Computed values

At the r2SCAN-D4//ωB97X-D3(BJ) level, the gas-phase dissociative electron attachment e⁻ + PI → P + I⁻ (remark: not checked against measurements) shows a thermodynamic threshold energy at 0 K of -0.66 eV.
According to r2SCAN-D4//ωB97X-D3(BJ), the reaction CHI$_3$(g) + e⁻ → CHI$_2$⁺(g) + I(g) + 2e⁻ has a thermodynamic threshold energy at 0 K of 9.49 eV.
At the B2GP-PLYP-D3(BJ)//ωB97X-D3(BJ) level, the gas-phase dissociative ionization e⁻ + C2H3 → C2H2 + H⁺ + 2 e⁻ (parent molecule: vinyl radical) (remark: not checked against measurements) shows a thermodynamic threshold energy at 0 K of 15.03 eV.
According to ωB97M-V//ωB97X-D3(BJ), the gas-phase electron-impact dissociative ionization CF$_3$CH$_2$CHF$_2$ + e⁻ → CHF$_2$⁺ + CF$_3$CH$_2$ + 2e⁻ (parent molecule: 1,1,1,3,3-pentafluoropropane) has a thermodynamic threshold energy at 0 K of 12.67 eV.
At the ωB97M-V//ωB97X-D3(BJ) level, the gas-phase ion-pair formation e⁻ + GaF(OH) → Ga(OH)⁺ + F⁻ + e⁻ (remark: not checked against measurements) shows a thermodynamic threshold energy at 0 K of 9.42 eV.
According to B2GP-PLYP-D3(BJ)//ωB97X-D3(BJ), the gas-phase dissociative ionization e⁻ + GeMeCl3 → GeMeCl2 + Cl⁺ + 2 e⁻ (remark: not checked against measurements) has a thermodynamic threshold energy at 0 K of 16.89 eV.
At the B2GP-PLYP-D3(BJ)//ωB97X-D3(BJ) level, the gas-phase dissociative ionization e⁻ + TiCl(OMe)2 → Ti(OMe)2⁺ + Cl + 2 e⁻ (remark: not checked against measurements) shows a thermodynamic threshold energy at 0 K of 11.23 eV.
At the r2SCAN-D4//ωB97X-D3(BJ) level, the gas-phase dissociative ionization e⁻ + GeMe3(O2CH) → GeMe3⁺ + O2CH + 2 e⁻ (remark: not checked against measurements) shows a thermodynamic threshold energy at 0 K of 10.57 eV.
According to PBE0-D3(BJ)//ωB97X-D3(BJ), the gas-phase dissociative ionization e⁻ + Cu(acac)(SMe2) → Cu(SMe2)⁺ + acac + 2 e⁻ (acac: acetylacetonato) (remark: not checked against measurements) has a thermodynamic threshold energy at 0 K of 9.71 eV.
According to ωB97M-V//ωB97X-D3(BJ), the reaction Ga(NH$_2$)$_3$(g) + e⁻ → Ga(NH$_2$)$_2$⁻(g) + NH$_2$(g) (remark: not checked against measurements) has a thermodynamic threshold energy at 0 K of 2.35 eV.
According to B2GP-PLYP-D3(BJ)//ωB97X-D3(BJ), the gas-phase ion-pair formation e⁻ + WCl5(OH2) → WCl5⁻ + H2O⁺ + e⁻ (remark: not checked against measurements) has a thermodynamic threshold energy at 0 K of 9.82 eV.
According to B2GP-PLYP-D3(BJ)//ωB97X-D3(BJ), the gas-phase dissociative ionization e⁻ + BMe(OMe) → B(OMe) + CH3⁺ + 2 e⁻ (remark: not checked against measurements) has a thermodynamic threshold energy at 0 K of 12.17 eV.
According to ωB97M-V//ωB97X-D3(BJ), the gas-phase electron-impact dissociative ionization e + HNCO → CO⁺ + NH + 2e (parent molecule: isocyanic acid) has a thermodynamic threshold energy at 0 K of 17.96 eV.
According to PBE0-D3(BJ)//ωB97X-D3(BJ), the gas-phase ion-pair formation e⁻ + SnMe(NMe2)2 → SnMe(NMe2)⁺ + NMe2⁻ + e⁻ (remark: not checked against measurements) has a thermodynamic threshold energy at 0 K of 7.97 eV.
According to B2GP-PLYP-D3(BJ)//ωB97X-D3(BJ), the gas-phase dissociative ionization e⁻ + SiF3(Me-amd) → SiF2(Me-amd) + F⁺ + 2 e⁻ (Me-amd: N,N'-dimethylacetamidinato) (remark: not checked against measurements) has a thermodynamic threshold energy at 0 K of 24.25 eV.
According to B2GP-PLYP-D3(BJ)//ωB97X-D3(BJ), the reaction CH$_2$FI(g) + e⁻ → CHFI⁺(g) + H(g) + 2e⁻ (remark: this method's mean absolute error is over its lab check's limit) has a thermodynamic threshold energy at 0 K of 12.19 eV.
At the r2SCAN-D4//ωB97X-D3(BJ) level, the gas-phase ion-pair formation e⁻ + GaH(OiPr) → GaH⁻ + OiPr⁺ (rearranged) + e⁻ (remark: not checked against measurements) shows a thermodynamic threshold energy at 0 K of 7.87 eV.
At the CCSD(T)//ωB97X-D3(BJ) level, dissociative electron attachment to gas-phase CF$_3$CHFCHF$_2$ yielding F⁻ and CF$_3$CHFCHF (parent molecule: 1,1,1,2,3,3-hexafluoropropane) (remark: not checked against measurements) shows a thermodynamic threshold energy at 0 K of 1.65 eV.
At the CCSD(T)//ωB97X-D3(BJ) level, the gas-phase dissociative ionization e⁻ + AlClI → AlI + Cl⁺ + 2 e⁻ (remark: not checked against measurements) shows a thermodynamic threshold energy at 0 K of 15.94 eV.
At the CCSD(T)//ωB97X-D3(BJ) level, the dissociative attachment process e + OF$_2$ → F + OF⁻ in the gas phase (remark: not checked against measurements) shows a thermodynamic threshold energy at 0 K of -0.62 eV.
At the B2GP-PLYP-D3(BJ)//ωB97X-D3(BJ) level, the dissociative attachment process e + CH$_2$FCN → F + CH$_2$CN⁻ in the gas phase (parent molecule: fluoroacetonitrile) (remark: not checked against measurements) shows a thermodynamic threshold energy at 0 K of 2.63 eV.
At the r2SCAN-D4//ωB97X-D3(BJ) level, the gas-phase dissociative ionization e⁻ + PMe2(iPr) → PMe(iPr) + CH3⁺ + 2 e⁻ (remark: not checked against measurements) shows a thermodynamic threshold energy at 0 K of 13.00 eV.
According to ωB97M-V//ωB97X-D3(BJ), the gas-phase dissociative electron attachment e⁻ + SiH3(OtBu) → SiH3⁻ + OtBu (remark: not checked against measurements) has a thermodynamic threshold energy at 0 K of 3.31 eV.
At the r2SCAN-D4//ωB97X-D3(BJ) level, the gas-phase dissociative ionization e⁻ + GeMe3(CH2Ph) → GeMe2(CH2Ph)⁺ + CH3 + 2 e⁻ (remark: not checked against measurements) shows a thermodynamic threshold energy at 0 K of 9.17 eV.
At the B2GP-PLYP-D3(BJ)//ωB97X-D3(BJ) level, the gas-phase dissociative ionization e⁻ + SiMe2(OMe) → SiMe2⁺ + OCH3 + 2 e⁻ (remark: not checked against measurements) shows a thermodynamic threshold energy at 0 K of 11.46 eV.
According to PBE0-D3(BJ)//ωB97X-D3(BJ), the gas-phase dissociative ionization e⁻ + SbHBr → SbBr + H⁺ + 2 e⁻ (remark: not checked against measurements) has a thermodynamic threshold energy at 0 K of 16.08 eV.
At the PBE0-D3(BJ)//ωB97X-D3(BJ) level, the reaction MoO$_2$ClBr(g) + e⁻ → MoOClBr⁺(g) + O(g) + 2e⁻ (remark: not checked against measurements) shows a thermodynamic threshold energy at 0 K of 14.92 eV.
At the r2SCAN-D4//ωB97X-D3(BJ) level, the gas-phase dissociative electron attachment e⁻ + tBuOH → CH3C(CH2)(CH3)OH⁻ + H (parent molecule: tert-butanol) (remark: not checked against measurements) shows a thermodynamic threshold energy at 0 K of 3.66 eV.
At the PBE0-D3(BJ)//ωB97X-D3(BJ) level, the gas-phase dissociative electron attachment e⁻ + ZrCl2Br2 → ZrCl2Br⁻ + Br (remark: not checked against measurements; a ground state's spin is unsure) shows a thermodynamic threshold energy at 0 K of 2.87 eV.
At the ωB97M-V//ωB97X-D3(BJ) level, the gas-phase dissociative electron attachment e⁻ + As(tBu)Cl2 → AsCl2 + tBu⁻ (remark: not checked against measurements) shows a thermodynamic threshold energy at 0 K of 2.61 eV.
According to B2GP-PLYP-D3(BJ)//ωB97X-D3(BJ), the gas-phase dissociative ionization e⁻ + SiMe2I → SiMeI + CH3⁺ + 2 e⁻ (remark: not checked against measurements) has a thermodynamic threshold energy at 0 K of 12.19 eV.
According to PBE0-D3(BJ)//ωB97X-D3(BJ), the gas-phase dissociative ionization e⁻ + Mo(tBu)Cl5 → Mo(tBu)Cl4 + Cl⁺ + 2 e⁻ (remark: not checked against measurements; the neutral has a lower form) has a thermodynamic threshold energy at 0 K of 14.34 eV.